Calculated properties

Within binary-encounter-Bethe (BEB) theory on Hartree-Fock orbitals with an ωB97M-V threshold, gaseous ReI2 (name: rhenium diiodide) (remark: not checked against measurements; Hartree-Fock's electronic state may differ from DFT's) is found to have a maximum total EI cross section of 15.4 Å² and an E(σ_max) for electron-impact ionization of 56 eV.

Within PBE0-D3(BJ)//ωB97X-D3(BJ), the gas-phase dissociative ionization e⁻ + Sn(OEt) → Sn + OEt⁺ (rearranged) + 2 e⁻ (remark: not checked against measurements; an atom's spin-orbit lowering may be too small) is found to have a 0 K thermochemical threshold energy of 9.39 eV.

acetylacetone (enol) adsorbed on bare Rh(111) (molecular adsorption, coverage 1.01 nm⁻²) was studied in vdW-DF2, where its closest bonding distance of adsorbate O to surface Rh equals 2.15 Å.

Within DD-RSH-CAM, Ce on Si's site in Si2ON2 (Cmc21) is found to have a nearest-neighbour Ce–O distance, charge state -3 of 2.19 Å and a cerium displacement from the lattice site in the -3 charge state of 0.73 Å.

Ga migration by the vacancy mechanism in BN (F-43m) (path: the lowest for long-range travel, on B's site, paired with a vacancy of B, charge -3) was studied in DFT (r2SCAN) (remark: not checked against measurements), where its migration barrier Em equals 3.30 eV, its ΔVm (> 0 if the migration barrier rises under compression) equals 0.3 Å^3, its dE_m/dε for in-plane biaxial strain, (001) plane (ε > 0 in tension, min. over orientations) equals -123 meV/%, its highest slope of migration energy vs. tensile biaxial strain in the (001) plane among hop orientations equals 174 meV/%, its lower limit over orientations of the slope of hopping barrier versus tensile strain, uniaxial loading along [110] equals -80 meV/% and its upper limit over orientations of the slope of hopping barrier versus tensile strain, uniaxial loading along [110] equals 100 meV/%.

polar orthorhombic (Pca21) HfO2 with Si on 6.25% of the cation sites ((001) film at +1% biaxial strain, one quasi-random Hf30Si2O64 cell, single domain, axis 1 the long one and 3 along the polarization as counted from fluorite) was studied in DFT-LDA (remark: not checked against measurements), where its piezoelectric stress coefficient e33 equals -1.66 C/m², its piezoelectric stress coefficient e31 equals -1.94 C/m², its piezoelectric stress coefficient e32 equals -1.31 C/m², its piezoelectric stress coefficient e15 equals -0.41 C/m² and its piezoelectric stress coefficient e24 equals 0.82 C/m².

Within r2SCAN+rVV10, a surface O atom (bonded to H and 2 Al; donating an H bond to O; 2.6 Å below the adsorbate-free surface's top heavy atom) beside intact adsorbed SiMeCl3 on amorphous Al2O3 surface at a coverage of 7.2 OH per nm² (areal coverage of 0.90 per square nanometer) (remark: one small patch, and a learned potential made the glass; the surface is metastable, as it has a lower form; at best metastable, as a reacted form is lower; a bond of the surface opens) is found to have a bond distance R(O–H) of 1.00 Å, a length of the shortest oxygen–aluminum bond of 1.77 Å, a distance from O to its farthest bonded Al neighbor of 1.78 Å and a donated H-bond length (H···O) of 1.70 Å.

single Bi atom on freestanding graphene with a divacancy whose 4 edge carbons each bind a single H was studied in HSE06+rVV10 on r2SCAN+rVV10 geometries (remark: the same calculation in r2SCAN+rVV10 missed its lab check), where its maximum binding energy over all sites, relative to the free atom (positive = bound) equals 0.05 eV, its transition-state energy relative to the isolated atom, for passage through the sheet equals 3.70 eV, its energy relative to an adatom on the pristine sheet at its deepest site equals 0.14 eV and its ETS for penetration vs. adatom on the pristine sheet equals 3.89 eV.